First-principles data

According to PBE, ZrSiGeC (space group R3m) has a ρ_calc of 4.487 g/cm³, an average nearest-neighbor distance ⟨d_NN⟩ of 2.102 Å, a lattice parameter along the a axis of 3.731 Å, a c lattice constant of 18.78 Å and a mean Zr-site bond distance (CN = 3) of 2.212 Å. According to PBE, MnFePtPd (space group P4mm) (remark: not the ground state) has a density of states N(E) averaged over approximately E_F ± 0.2 eV of 1.678 states/eV per atom, an average Fermi velocity of 2.022 10⁵ m/s, a near-E_F spin polarization of -11.29 % and a maximum site-projected spin moment of 3.680 μ_B. At the PBE0 level, ZnCr₂O₂Se₂ (space group Cm) (FM spin arrangement) shows a computed band gap of 2.1 eV. At the AM05 level, ordered Ge₀.₃₇₅Si₀.₆₂₅ (space group Pmm2) shows an atomic volume of 21 Å³/atom. At the PBE level, AuInSTe (space group R3m) (at 4.5 GPa) (remark: doubtful: the average over energy may be far from the value at the Fermi level itself, and can even change the other way) shows a density of states N(E) averaged over approximately E_F ± 0.2 eV of 0.078 states/eV per atom. At the HSE06 level, CdMgSn₂O₆ (space group R3) (-1.2% equibiaxial strain in (11-20)) shows a computed direct band gap of 3.299 eV. According to PBE, ScMn5Sn2C2 (space group I4/mmm) (+1.5% biaxial strain in the (110) plane) has an atomic volume of 14 Å³/atom. At the PBE level, Fe₅B₂Ge (space group I4/mcm) shows a lattice parameter along the a axis of 5.551 Å and a c lattice constant of 10.57 Å. At the PBEsol level, CuPt-ordered InP₀.₅As₀.₅ (space group R3m) shows an atomic volume of 27 Å³/atom. According to r²SCAN, B20 CoGe has a bulk modulus B of 178 GPa. According to PBEsol, LiAlS2 (space group P3m1) (remark: doubtful) has an atomic volume of 19 Å³/atom. According to PBE, CaMg₂AsBi (space group P3m1) has a directionally averaged hole effective mass (harmonic mean) of 0.170 mₑ.